DFT results

r²SCAN predicts that the (100) face of Zn2NCl (No. 33) has a surface energy γ of 0.73 J m-2. r²SCAN gives the (010) face of LaMnSi2 (No. 63) a surface energy γ of 1.47 J m-2. r²SCAN gives the (101) face of FeGa3 (No. 136) (spin-restricted) (remark: may be polar) a surface energy γ of 1.61 J m-2. r²SCAN gives the (20-21) face of TiP (No. 194) a surface energy γ of 1.51 J m-2. r²SCAN gives the (100) face of PbGa2O4 (No. 40) (alternate slab termination) a surface energy γ of 0.82 J m-2. r²SCAN predicts that the (0001) face of SrGaGe (No. 194) has a surface energy γ of 0.86 J m-2. r2SCAN+rVV10 predicts that the (110) face of Na6ZnBr8 (No. 225) has a surface energy γ of 0.30 J m-2. r2SCAN+rVV10 gives the (101) face of In5P3S3 (No. 8) a surface energy γ of 0.75 J m-2. r²SCAN gives the (021) surface of Hf3ZrO8 (P2) a surface energy γ of 1.59 J m-2. r2SCAN+rVV10 gives the (110) face of Zn2AsI (No. 122) a surface energy γ of 0.47 J m-2. r²SCAN predicts that the (510) surface of Cu2CdIn2Se5 (C2221) has a surface energy γ of 0.46 J m-2. r²SCAN gives the (103) face of BaMg5Tl2 (No. 71) a surface energy γ of 0.66 J m-2.